[DFT-r2SCAN] V2Mn3Ru3 [R3m]: shortest Mn–Ru distance = 2.56 Å, shortest V–Ru distance = 2.57 Å, d_NN(Mn–Mn) = 2.58 Å
[DFT-r2SCAN] Zr2Rh3Al [P63/mmc]: V/N = 16 Å³/atom
[DFT-r2SCAN] Y₃Pt₂Al₉ [Immm, #71]: elastic stiffness C11 = 193 GPa, elastic stiffness C12 = 53.9 GPa, elastic stiffness C13 = 54.9 GPa, elastic stiffness C22 = 148 GPa, elastic stiffness C23 = 51.8 GPa, elastic stiffness C33 = 196 GPa
[r²SCAN shifted to the HSE06 gap] SmLuS₃ [Cmcm, #63]: refractive index along the a axis at 589 nm = 2.82, refractive index n along [010] at λ = 589 nm = 2.73, index of refraction along c at a wavelength of 589 nm = 2.69